Relaxed structures from a DFT study of these cases:
- cleavage on the (010) plane of Mo2C (Pbcn); ζ-Fe2N-type structure, axes a < c < b
- the (010) surface of Mo2C (Pbcn); ζ-Fe2N-type structure, axes a < c < b, cut between atomic planes 1.54 Å apart, with Mo and C outermost on both sides

They can include metastable forms, forms that only their symmetry keeps from distorting, and reference structures, such as a clean host or a free molecule. Many lattices were held, and may come from another functional. Learned potentials proposed many of the starting structures, and made any amorphous part.

A slab (12 C and 24 Mo atoms), relaxed in r2SCAN with the first 12 atoms held:
36
Lattice="4.7225 0 0 0 5.2113 0 0 0 32.1" pbc="T T F"
Mo 3.519 0.414 13.779
Mo 1.204 2.192 13.779
C 0 3.908 13.782
C 2.361 1.303 15.326
Mo 3.565 3.02 15.329
Mo 1.158 4.797 15.329
Mo 3.565 0.414 16.805
Mo 1.158 2.192 16.805
C 2.361 3.908 16.808
C 0 1.303 18.353
Mo 3.519 3.02 18.356
Mo 1.204 4.797 18.356
Mo 2.831 3.732 7.106
C 0.108 3.917 7.574
Mo 3.71 0.544 7.987
Mo 1.231 4.764 9.104
C 2.348 1.357 9.246
Mo 3.588 3.074 9.335
Mo 1.196 2.165 10.742
Mo 3.558 0.388 10.783
C 2.32 3.889 10.757
C 0.001 1.298 12.3
Mo 3.521 3.016 12.328
Mo 1.206 4.798 12.302
Mo 3.517 0.414 19.832
Mo 1.201 2.195 19.806
C 4.721 3.913 19.834
C 2.402 1.323 21.377
Mo 3.526 3.046 21.393
Mo 1.165 4.823 21.351
Mo 1.134 2.137 22.799
C 2.375 3.854 22.888
Mo 3.491 0.447 23.03
Mo 1.012 4.667 24.148
C 4.615 1.295 24.56
Mo 1.891 1.48 25.028

A slab (12 C and 24 Mo atoms), relaxed in r2SCAN with the first 12 atoms held:
36
Lattice="4.7225 0 0 0 5.2113 0 0 0 29.2" pbc="T T F"
Mo 3.565 0.414 12.303
Mo 1.158 2.192 12.303
C 2.361 3.908 12.306
C 0 1.303 13.85
Mo 3.519 3.02 13.853
Mo 1.204 4.797 13.853
Mo 3.519 0.414 15.329
Mo 1.204 2.192 15.329
C 0 3.908 15.332
C 2.361 1.303 16.877
Mo 3.565 3.02 16.88
Mo 1.158 4.797 16.88
C 2.361 3.908 6.203
Mo 3.284 0.44 6.381
Mo 1.439 2.165 6.381
C 0 1.303 7.688
Mo 3.501 3.005 7.848
Mo 1.221 4.812 7.848
Mo 3.519 0.414 9.26
Mo 1.204 2.191 9.26
C 0 3.908 9.304
C 2.361 1.303 10.817
Mo 3.562 3.017 10.825
Mo 1.161 4.8 10.825
Mo 3.562 0.412 18.358
Mo 1.161 2.194 18.358
C 2.361 3.908 18.366
C 0 1.303 19.878
Mo 3.519 3.02 19.923
Mo 1.204 4.797 19.923
Mo 3.501 0.4 21.335
Mo 1.221 2.206 21.335
C 0 3.908 21.494
Mo 3.284 3.046 22.802
Mo 1.439 4.771 22.802
C 2.361 1.303 22.98

A slab (12 C and 24 Mo atoms), relaxed in r2SCAN with the first 12 atoms held:
36
Lattice="4.7225 0 0 0 5.2113 0 0 0 29.2" pbc="T T F"
Mo 3.565 0.414 12.303
Mo 1.158 2.192 12.303
C 2.361 3.908 12.306
C 0 1.303 13.85
Mo 3.519 3.02 13.853
Mo 1.204 4.797 13.853
Mo 3.519 0.414 15.329
Mo 1.204 2.192 15.329
C 0 3.908 15.332
C 2.361 1.303 16.877
Mo 3.565 3.02 16.88
Mo 1.158 4.797 16.88
C 2.361 3.908 6.207
Mo 3.626 0.257 6.498
Mo 1.096 2.349 6.498
C 2.361 1.303 7.707
Mo 3.63 3.003 7.695
Mo 1.093 4.814 7.695
Mo 3.553 0.452 9.287
Mo 1.169 2.154 9.287
C 0 3.908 9.274
C 2.361 1.303 10.817
Mo 3.55 3.024 10.82
Mo 1.172 4.793 10.82
Mo 3.55 0.418 18.363
Mo 1.172 2.187 18.363
C 2.361 3.908 18.365
C 0 1.303 19.909
Mo 3.553 3.058 19.896
Mo 1.169 4.759 19.896
Mo 3.63 0.397 21.488
Mo 1.093 2.209 21.488
C 2.361 3.908 21.476
Mo 3.626 2.863 22.684
Mo 1.096 4.954 22.684
C 2.361 1.303 22.976

A slab (12 C and 24 Mo atoms), relaxed in r2SCAN with the first 12 atoms held:
36
Lattice="4.7225 0 0 0 5.2113 0 0 0 29.1" pbc="T T F"
C 2.361 1.302 12.303
Mo 3.565 3.019 12.306
Mo 1.158 4.797 12.306
Mo 3.565 0.414 13.782
Mo 1.158 2.191 13.782
C 2.361 3.908 13.784
C 0 1.302 15.329
Mo 3.519 3.019 15.332
Mo 1.204 4.797 15.332
Mo 3.519 0.414 16.808
Mo 1.204 2.191 16.808
C 0 3.908 16.811
C 2.361 1.302 6.194
Mo 3.632 2.858 6.49
Mo 1.091 4.958 6.49
Mo 3.628 0.404 7.681
Mo 1.094 2.2 7.681
C 2.361 3.908 7.677
C 0 1.302 9.257
Mo 3.484 3.051 9.299
Mo 1.239 4.765 9.299
Mo 3.525 0.426 10.759
Mo 1.198 2.178 10.759
C 0 3.908 10.755
C 2.361 1.302 18.359
Mo 3.559 3.032 18.355
Mo 1.164 4.784 18.355
Mo 3.6 0.446 19.815
Mo 1.122 2.159 19.815
C 2.361 3.908 19.856
C 0 1.302 21.437
Mo 3.456 3.01 21.432
Mo 1.267 4.806 21.432
Mo 3.452 0.252 22.623
Mo 1.271 2.352 22.623
C 0 3.908 22.92
